Computed values

N at the O position in HZO (#7) (ordered alloy, lowest-energy configuration for each charge state) was studied in HSE06 (remark: the supercell may bias an open shell's anisotropy; not checked against measurements), where its lowest principal value of the elastic dipole tensor for q = +2, E$_F$ = E$_{VBM}$ (positive = expansive) equals 4.3 eV, its middle eigenvalue of the elastic dipole tensor, charge state +2, E$_F$ at the valence band maximum (positive for lattice expansion) equals 7.6 eV and its maximum principal elastic dipole, charge +2, E$_F$ − E$_{VBM}$ = 0 (positive for expansion) equals 14.1 eV.
Se at the O position in monoclinic hafnia (#14) (ground-state configuration in each charge state) was studied in DD-r²SCAN (remark: the supercell may bias an open shell's anisotropy; not checked against measurements), where its lowest principal value of the elastic dipole tensor for q = -1, E$_F$ = E$_{VBM}$ (positive = expansive) equals 4.6 eV, its middle eigenvalue of the elastic dipole tensor, charge state -1, E$_F$ at the valence band maximum (positive for lattice expansion) equals 15.4 eV and its maximum principal elastic dipole, charge -1, E$_F$ − E$_{VBM}$ = 0 (positive for expansion) equals 28.2 eV.
A vacancy of O in hexagonal La2O3 (P-3m1) (in its lowest form at each charge) was studied in DD-r²SCAN (remark: not checked against measurements), where its lowest principal value of the elastic dipole tensor for q = +2, E$_F$ = E$_{VBM}$ (positive = expansive) equals 0.5 eV, its middle eigenvalue of the elastic dipole tensor, charge state +2, E$_F$ at the valence band maximum (positive for lattice expansion) equals 0.5 eV and its maximum principal elastic dipole, charge +2, E$_F$ − E$_{VBM}$ = 0 (positive for expansion) equals 3.4 eV.
Interstitial B in monoclinic ZrO2 (P21/c) (in the lowest form on its migration path) was studied in r2SCAN (remark: a rival form or path lies close; not checked against measurements), where its lowest principal value of the elastic dipole tensor for q = +3, E$_F$ = E$_{VBM}$ (positive = expansive) equals -4.1 eV, its middle eigenvalue of the elastic dipole tensor, charge state +3, E$_F$ at the valence band maximum (positive for lattice expansion) equals 12.8 eV and its maximum principal elastic dipole, charge +3, E$_F$ − E$_{VBM}$ = 0 (positive for expansion) equals 16.7 eV.
Within r2SCAN, Sb at the Al position in α-aluminum oxide (ground-state configuration in each charge state) (remark: not checked against measurements) is found to have a lowest principal value of the elastic dipole tensor for q = +2, E$_F$ = E$_{VBM}$ (positive = expansive) of 10.2 eV, a middle eigenvalue of the elastic dipole tensor, charge state +2, E$_F$ at the valence band maximum (positive for lattice expansion) of 10.2 eV and a maximum principal elastic dipole, charge +2, E$_F$ − E$_{VBM}$ = 0 (positive for expansion) of 25.4 eV.
A complex of interstitial O and a missing Si atom in β-silicon nitride (ground-state configuration in each charge state) was studied in DD-r²SCAN (remark: the supercell may bias an open shell's anisotropy; not checked against measurements), where its lowest principal value of the elastic dipole tensor for q = -3, E$_F$ = E$_{VBM}$ (positive = expansive) equals 7.7 eV, its middle eigenvalue of the elastic dipole tensor, charge state -3, E$_F$ at the valence band maximum (positive for lattice expansion) equals 14.1 eV and its maximum principal elastic dipole, charge -3, E$_F$ − E$_{VBM}$ = 0 (positive for expansion) equals 18.7 eV.
A complex of antisite Zn on the Ga sublattice and Sn at the In position in IGZO (#10) (cation-ordered structure, lowest-energy configuration for each charge state) was studied in HSEsol (remark: the supercell may bias an open shell's anisotropy; not checked against measurements), where its lowest principal value of the elastic dipole tensor for q = +1, E$_F$ = E$_{VBM}$ (positive = expansive) equals 0.0 eV, its middle eigenvalue of the elastic dipole tensor, charge state +1, E$_F$ at the valence band maximum (positive for lattice expansion) equals 1.7 eV and its maximum principal elastic dipole, charge +1, E$_F$ − E$_{VBM}$ = 0 (positive for expansion) equals 7.1 eV.
Within HSE06, a Cl substitutional in diamond (carbon) (ground-state configuration in each charge state) (remark: the spin is unsure) is found to have a lowest principal value of the elastic dipole tensor for q = +1, E$_F$ = E$_{VBM}$ (positive = expansive) of 22.2 eV, a middle eigenvalue of the elastic dipole tensor, charge state +1, E$_F$ at the valence band maximum (positive for lattice expansion) of 37.1 eV and a maximum principal elastic dipole, charge +1, E$_F$ − E$_{VBM}$ = 0 (positive for expansion) of 37.6 eV.
F at the C position in 4H-silicon carbide (ground-state configuration in each charge state) was studied in DD-r²SCAN (remark: not checked against measurements), where its lowest principal value of the elastic dipole tensor for q = +3, E$_F$ = E$_{VBM}$ (positive = expansive) equals -1.7 eV, its middle eigenvalue of the elastic dipole tensor, charge state +3, E$_F$ at the valence band maximum (positive for lattice expansion) equals 10.1 eV and its maximum principal elastic dipole, charge +3, E$_F$ − E$_{VBM}$ = 0 (positive for expansion) equals 12.3 eV.
Within r2SCAN, Mg on Ga's site next to a vacancy of N in wurtzite GaN (P63mc) (in its lowest form at each charge) (remark: not checked against measurements) is found to have an algebraically smallest eigenvalue of P$_{ij}$, the elastic dipole tensor, in the 0 charge state (positive if the crystal expands) of 0.3 eV, a median of the three elastic dipole tensor eigenvalues for the defect with charge 0 (positive when the crystal tends to expand) of 0.3 eV and a maximum eigenvalue of the elastic dipole tensor P$_{ij}$ for q = 0 (positive = expansive) of 0.6 eV.
A complex of interstitial H and interstitial H in zircon (ZrSiO$_4$) (ground-state configuration in each charge state) was studied in HSE06 (remark: the pair may not be bound; not checked against measurements), where its lowest principal value of the elastic dipole tensor for q = +2, E$_F$ = E$_{VBM}$ (positive = expansive) equals 3.8 eV, its middle eigenvalue of the elastic dipole tensor, charge state +2, E$_F$ at the valence band maximum (positive for lattice expansion) equals 6.2 eV and its maximum principal elastic dipole, charge +2, E$_F$ − E$_{VBM}$ = 0 (positive for expansion) equals 7.4 eV.
Zn at the Ge position in rutile germania (ground-state configuration in each charge state) was studied in r2SCAN (remark: not checked against measurements), where its lowest principal value of the elastic dipole tensor for q = -2, E$_F$ = E$_{VBM}$ (positive = expansive) equals 7.1 eV, its middle eigenvalue of the elastic dipole tensor, charge state -2, E$_F$ at the valence band maximum (positive for lattice expansion) equals 13.6 eV and its maximum principal elastic dipole, charge -2, E$_F$ − E$_{VBM}$ = 0 (positive for expansion) equals 15.9 eV.
Within r2SCAN, Mo at the Al position in L12 scandium trialuminide (#221) (remark: not checked against measurements) is found to have a lowest principal elastic dipole moment (positive sign: defect expands the lattice) of -0.2 eV, an intermediate principal elastic dipole component (sign convention: positive = expansive) of -0.2 eV and a highest principal component of the elastic dipole tensor, P$_{max}$ (positive for expansion of the host) of 4.9 eV.
Within RPBE, Ga on Ti's site in C54 TiSi2 (Fddd) (remark: not checked against measurements) is found to have a lowest principal elastic dipole moment (positive sign: defect expands the lattice) of -0.1 eV, an intermediate principal elastic dipole component (sign convention: positive = expansive) of 3.7 eV and a highest principal component of the elastic dipole tensor, P$_{max}$ (positive for expansion of the host) of 7.1 eV.
Cr on Co's site in fluorite-type CoSi2 (Fm-3m) was studied in RPBE (remark: not checked against measurements), where its lowest principal elastic dipole moment (positive sign: defect expands the lattice) equals 2.7 eV, its intermediate principal elastic dipole component (sign convention: positive = expansive) equals 8.4 eV and its highest principal component of the elastic dipole tensor, P$_{max}$ (positive for expansion of the host) equals 8.4 eV.
Co at the B position in zinc-blende boron arsenide (ground-state configuration in each charge state) was studied in r2SCAN (remark: not checked against measurements), where its algebraically smallest eigenvalue of P$_{ij}$, the elastic dipole tensor, in the 0 charge state (positive if the crystal expands) equals 3.4 eV, its median of the three elastic dipole tensor eigenvalues for the defect with charge 0 (positive when the crystal tends to expand) equals 12.0 eV and its maximum eigenvalue of the elastic dipole tensor P$_{ij}$ for q = 0 (positive = expansive) equals 12.0 eV.
Within PBEsol, interstitial B in diamond cubic Si (Fd-3m) (in the lowest form on its migration path) (remark: a rival form or path lies close; the same calculation in r2SCAN missed its lab check) is found to have a lowest principal value of the elastic dipole tensor for q = +1, E$_F$ = E$_{VBM}$ (positive = expansive) of -4.4 eV, a middle eigenvalue of the elastic dipole tensor, charge state +1, E$_F$ at the valence band maximum (positive for lattice expansion) of -1.7 eV and a maximum principal elastic dipole, charge +1, E$_F$ − E$_{VBM}$ = 0 (positive for expansion) of -1.7 eV.
Interstitial Fe in alpha-quartz silicon dioxide (#154) (ground-state configuration in each charge state) was studied in DD-r²SCAN (remark: the supercell may bias an open shell's anisotropy; not checked against measurements), where its lowest principal value of the elastic dipole tensor for q = +2, E$_F$ = E$_{VBM}$ (positive = expansive) equals -1.8 eV, its middle eigenvalue of the elastic dipole tensor, charge state +2, E$_F$ at the valence band maximum (positive for lattice expansion) equals -0.6 eV and its maximum principal elastic dipole, charge +2, E$_F$ − E$_{VBM}$ = 0 (positive for expansion) equals 4.8 eV.
Within r2SCAN, Sc at the In position in bixbyite indium(III) oxide (ground-state configuration in each charge state) (remark: not checked against measurements) is found to have an algebraically smallest eigenvalue of P$_{ij}$, the elastic dipole tensor, in the 0 charge state (positive if the crystal expands) of -3.3 eV, a median of the three elastic dipole tensor eigenvalues for the defect with charge 0 (positive when the crystal tends to expand) of -2.9 eV and a maximum eigenvalue of the elastic dipole tensor P$_{ij}$ for q = 0 (positive = expansive) of -2.7 eV.
A vacancy of Mo in alpha-MoSi2 (I4/mmm) was studied in RPBE (remark: not checked against measurements), where its lowest principal elastic dipole moment (positive sign: defect expands the lattice) equals -4.9 eV, its intermediate principal elastic dipole component (sign convention: positive = expansive) equals -4.9 eV and its highest principal component of the elastic dipole tensor, P$_{max}$ (positive for expansion of the host) equals -0.9 eV.
A Ru-vacancy complex in fcc iridium (in the most stable geometry along its diffusion pathway) was studied in RPBE (remark: a rival form or path lies close; the same calculation in PBEsol missed its lab check), where its lowest principal elastic dipole moment (positive sign: defect expands the lattice) equals -13.0 eV, its intermediate principal elastic dipole component (sign convention: positive = expansive) equals -13.0 eV and its highest principal component of the elastic dipole tensor, P$_{max}$ (positive for expansion of the host) equals -12.8 eV.
Within HSE06, C on N's site next to a vacancy of N in wurtzite AlN (P63mc) (in the lowest form on its migration path) (remark: a rival form or path lies close; not checked against measurements) is found to have an algebraically smallest eigenvalue of P$_{ij}$, the elastic dipole tensor, in the 0 charge state (positive if the crystal expands) of 1.3 eV, a median of the three elastic dipole tensor eigenvalues for the defect with charge 0 (positive when the crystal tends to expand) of 4.1 eV and a maximum eigenvalue of the elastic dipole tensor P$_{ij}$ for q = 0 (positive = expansive) of 5.7 eV.
Within r2SCAN, a vacancy of Ge in diamond-cubic Ge (Fd-3m) (in its lowest form at each charge) (remark: the spin is unsure) is found to have a lowest principal value of the elastic dipole tensor for q = -2, E$_F$ = E$_{VBM}$ (positive = expansive) of -10.3 eV, a middle eigenvalue of the elastic dipole tensor, charge state -2, E$_F$ at the valence band maximum (positive for lattice expansion) of -10.3 eV and a maximum principal elastic dipole, charge -2, E$_F$ − E$_{VBM}$ = 0 (positive for expansion) of -3.5 eV.
Within RPBE, Mg at the Ta position in theta-tantalum mononitride (#187) (remark: not checked against measurements) is found to have a lowest principal elastic dipole moment (positive sign: defect expands the lattice) of -5.1 eV, an intermediate principal elastic dipole component (sign convention: positive = expansive) of 2.2 eV and a highest principal component of the elastic dipole tensor, P$_{max}$ (positive for expansion of the host) of 2.2 eV.
Within RPBE, a Rh substitutional in hexagonal close-packed ruthenium metal (remark: the same calculation in PBEsol missed its lab check) is found to have a lowest principal elastic dipole moment (positive sign: defect expands the lattice) of 0.4 eV, an intermediate principal elastic dipole component (sign convention: positive = expansive) of 0.4 eV and a highest principal component of the elastic dipole tensor, P$_{max}$ (positive for expansion of the host) of 0.7 eV.
Within RPBE, a Sn-vacancy complex in molybdenum (#229) (in the most stable geometry along its diffusion pathway) (remark: the same calculation in PBEsol missed its lab check) is found to have a lowest principal elastic dipole moment (positive sign: defect expands the lattice) of -5.7 eV, an intermediate principal elastic dipole component (sign convention: positive = expansive) of -0.9 eV and a highest principal component of the elastic dipole tensor, P$_{max}$ (positive for expansion of the host) of -0.9 eV.
A complex of a missing O atom and Ga at the Sn position in cassiterite (stannic oxide) (ground-state configuration in each charge state) was studied in r2SCAN (remark: not checked against measurements), where its lowest principal value of the elastic dipole tensor for q = +1, E$_F$ = E$_{VBM}$ (positive = expansive) equals -15.8 eV, its middle eigenvalue of the elastic dipole tensor, charge state +1, E$_F$ at the valence band maximum (positive for lattice expansion) equals -3.5 eV and its maximum principal elastic dipole, charge +1, E$_F$ − E$_{VBM}$ = 0 (positive for expansion) equals 5.2 eV.
Within DD-r²SCAN, interstitial O next to interstitial O in cubic Y2O3 (Ia-3) (in its lowest form at each charge) (remark: the pair may not be bound; the supercell may bias an open shell's anisotropy; not checked against measurements) is found to have a lowest principal value of the elastic dipole tensor for q = +2, E$_F$ = E$_{VBM}$ (positive = expansive) of 11.2 eV, a middle eigenvalue of the elastic dipole tensor, charge state +2, E$_F$ at the valence band maximum (positive for lattice expansion) of 18.9 eV and a maximum principal elastic dipole, charge +2, E$_F$ − E$_{VBM}$ = 0 (positive for expansion) of 24.8 eV.
A vacancy of S next to interstitial H in zinc-blende ZnS (F-43m) (in its lowest form at each charge) was studied in HSE06 (remark: the pair may not be bound; not checked against measurements), where its lowest principal value of the elastic dipole tensor for q = +3, E$_F$ = E$_{VBM}$ (positive = expansive) equals 16.4 eV, its middle eigenvalue of the elastic dipole tensor, charge state +3, E$_F$ at the valence band maximum (positive for lattice expansion) equals 18.0 eV and its maximum principal elastic dipole, charge +3, E$_F$ − E$_{VBM}$ = 0 (positive for expansion) equals 18.9 eV.
Within DD-r²SCAN, a complex of a missing Mg atom and B at the Mg position in magnesia (#225) (ground-state configuration in each charge state) (remark: not checked against measurements) is found to have a lowest principal value of the elastic dipole tensor for q = +1, E$_F$ = E$_{VBM}$ (positive = expansive) of 0.2 eV, a middle eigenvalue of the elastic dipole tensor, charge state +1, E$_F$ at the valence band maximum (positive for lattice expansion) of 4.8 eV and a maximum principal elastic dipole, charge +1, E$_F$ − E$_{VBM}$ = 0 (positive for expansion) of 10.8 eV.
Within r2SCAN, interstitial Si in zinc-blende gallium(III) arsenide (in the most stable geometry along its diffusion pathway) (remark: this method missed its lab check) is found to have a lowest principal value of the elastic dipole tensor for q = +2, E$_F$ = E$_{VBM}$ (positive = expansive) of 7.8 eV, a middle eigenvalue of the elastic dipole tensor, charge state +2, E$_F$ at the valence band maximum (positive for lattice expansion) of 9.6 eV and a maximum principal elastic dipole, charge +2, E$_F$ − E$_{VBM}$ = 0 (positive for expansion) of 9.6 eV.
Fe at the Ga position in monoclinic gallium(III) oxide (ground-state configuration in each charge state) was studied in HSE06 (remark: the supercell may bias an open shell's anisotropy; not checked against measurements), where its lowest principal value of the elastic dipole tensor for q = -1, E$_F$ = E$_{VBM}$ (positive = expansive) equals 5.3 eV, its middle eigenvalue of the elastic dipole tensor, charge state -1, E$_F$ at the valence band maximum (positive for lattice expansion) equals 5.3 eV and its maximum principal elastic dipole, charge -1, E$_F$ − E$_{VBM}$ = 0 (positive for expansion) equals 7.4 eV.